At the HISS level, ZnCuS₂O₈ in C2/m (biaxially strained by +1.5% in the (001) plane) shows a largest spin moment on one atom of 0.847 μB. According to PBEsol+SOC, CoYF₆ in R-3 has a largest spin moment on one atom of 3.114 μB and a largest orbital moment on one atom, in size of 0.272 μB. At the DFT-PBEsol level, an atomically thin sheet of cobaltous iodide (at the lattice parameters of CdI₂) shows a largest spin moment on one atom of 2.371 μB. According to PBEsol+SOC, cubic perovskite rubidium trichloromanganate has a largest spin moment on one atom of 4.324 μB and a largest orbital moment on one atom, in size of 0.004 μB. In the lab, RbMnCl3 (phase not stated) shows an ordered moment of 4.2 μB (for Mn, 4.2 K, from (102) magnetic line, neutron diffraction).